DFT results

amorphous Sb11Se82S7; r2SCAN+rVV10 (remark: a learned potential made the glass; this method failed its lab check; its conductivities tend to be low); AF thermal conductivity at 600 K: 0.133 W/m·K